DFT results

formula; symmetry; system; theory; theoretical band gap [eV]
HfPt2Au; I4/mmm, #139; +1% biaxial strain parallel to (001), zero out-of-plane strain; HSE06; 0.00